Calculated properties

Mg₂V₄B₉ (Cmcm, orthorhombic) / r2SCAN / bulk modulus B 229 GPa
VRh₄Zn₅ (Cmmm, orthorhombic) / r2SCAN / bulk modulus B 178 GPa
BaLa₂O₄ (Fd3̄m, cubic) / r2SCAN / bulk modulus B 93 GPa
Ti5HgB8 (P-6m2) / r2SCAN / bulk modulus B 211 GPa